Computed values

IrNi$_3$ (#44)
functional: r²SCAN
density: 13.1 g/cm³